Q: What does HSE06 on r2SCAN+rVV10 geometries give for 2H-WSe₂ (space group P63/mmc) with Sb replacing 2.08% of the Se atoms (6.7×10²⁰ cm⁻³) (periodically doped bulk layered solid, neutral dopants, cell held at the pristine r2SCAN+rVV10 size and shape, no spin-orbit interaction) (remark: not checked against measurements; the sampled k-points may miss some valleys)?
A: The E_VBM − E_F of the pure host at equal hole concentration with a homogeneous compensating background charge is 0.310 eV.